First-principles data

| compound | case | functional | remark | result |
|---|---|---|---|---|
| Ge(100)-p(2×2) (clean, buckled dimers) | N atom (in C6H18HfN3; bonded to 2 C, and to Ge of the surface) of the adsorbed product of the step Hf(NMe2)3* → Hf(NMe2)2* + NMe2* (earlier: Hf(NMe2)4 dissociates at its bond to NMe2), adsorbed at a surface density of 0.78 × 10¹⁴ per cm² | PBEsol ΔSCF on r2SCAN+rVV10 geometries | its lab check passed, but had no case like this; the product may have lower forms | core-level N 1s binding energy (from the vacuum level of the adsorbate-free surface, calibrated to one measured line) 403.21 eV |
| a 4-atom Al cluster on TiN(111), with a full layer of F in the places of the next N | unreacted with the surface | DFT (PBEsol) | the same calculation in r2SCAN+rVV10 missed its lab check; rests on an intact structure that is metastable against reacting with the surface; an idealized termination | energy of the heaped or upright form less the flat-lying form -0.24 eV |
| reaction HCOOH* → HCO* + OH* on Rh(211) precovered with 1.7 (MeCp) per nm² | 1.78 nm² of surface per periodic cell | harmonic transition-state theory on rev-vdW-DF2 | this method missed its lab check on clean surfaces' barriers; the layer rearranges into a lower form than its reference; the layer has a lower arrangement that the search missed | log10 of the backward rate constant in s⁻¹ (300 °C, per site at unit coverages) 3.2 |
| PH₃/m-ZrO₂(1̄11), hydroxylated (terminal OH: 2.3 nm⁻², bridging OH: 2.3 nm⁻², H₂O: 2.3 nm⁻²) | adsorbed without dissociation, 0.75/nm² | r2SCAN+rVV10 | - | net Bader charge on the adsorbate 0.07 e; vacuum level shift on adsorption -0.30 eV |